| crystal | case | theory | remark | common logarithm of the zero-point-corrected back-reaction rate in s⁻¹ at 125 °C | common logarithm of the zero-point-corrected back-reaction rate in s⁻¹ at 400 °C |
|---|---|---|---|---|---|
| an O vacancy near the interface of amorphous SiO2 on monolayer MoS2 | 8.0 Å into the amorphous SiO2 from interface 1, total charge +1, reaction: Si-H-Si → Si-Si + H on a nearby anion | HISS + transition-state theory with a kT/h prefactor | one path at one site in one model; may include a change elsewhere in the stack; the products have a lower arrangement; not checked against measurements | -8.9 | 0.2 |